La2Sc2O4SeS (Amm2)
functional: r2SCAN
volume: 17.7 Å³/atom

Pt$_3$SSe$_2$Te$_3$ (Cm), ultrathin sheet, number of layers: 1
functional: HSE06
remark: doubtful: it includes the strain energy of another functional's geometry
energy of formation: -0.44 eV/atom

AuAgS$_4$ (P2/c), neutral Ag-on-Au antisite (Ag$_\text{Au}$), 24-atom simulation cell, with respect to the elemental phases
functional: PBEsol
defect formation energy: 0.36 eV

CuAg$_3$Ge$_2$S$_6$ (P1)
functional: r2SCAN
calculated band gap: 0.74 eV